DFT results

gas-phase reaction MnCl → Mn + Cl by PBE0-D3(BJ) -> ΔH_diss(298 K) of the bond 368.2 kJ mol⁻¹, reaction entropy at a temperature of 298 K and a pressure of 1 bar 85 J/(mol K)
amorphous multicomponent oxide with In, Ga and Zn cations in a mole ratio of 4:1:1, In atom (bonded to 5 O and 1 H; to 6 O without the defect; 2.25 Å from the defect) at an O vacancy holding one H (charge +1; as H on metal; the missing O was bonded to 3 In and 1 Zn; nearest metals In at 2.0 Å, In at 2.2 Å, Zn at 2.3 Å, In at 2.4 Å and Zn at 3.2 Å) by LAK on r2SCAN geometries (remark: such values missed their lab check, which had only other elements; a learned potential made the glass; the sign means little, as η is near 1) -> C_Q(¹¹⁵In) -248 MHz